Simulation summary

Crystal  Space group  Case  Functional  Result
W2Nb2Ge3Si5  P4mm, No. 99  -  SevenNet-l3i5 (machine-learned potential)  lowest optical phonon frequency at Γ (imaginary shown as negative) 66.19 cm^-1
Sc2NiZn  Fm-3m, No. 225  -  DFT-PBEsol  lowest optical phonon frequency at Γ (imaginary shown as negative) 75.74 cm^-1; electron-phonon coupling strength λ 0.435; mean free path of electrons at 300 K 4.123 nm
MgCa2S3  Immm, No. 71  -  DFT-PBEsol  lowest optical phonon frequency at Γ (imaginary shown as negative) 107.7 cm^-1
CaAgSeI  R-3m  on the lattice of CaAgTeI  PET-OMat-S+D3(BJ) (machine-learned potential)  lowest optical phonon frequency at Γ (imaginary shown as negative) 15.87 cm^-1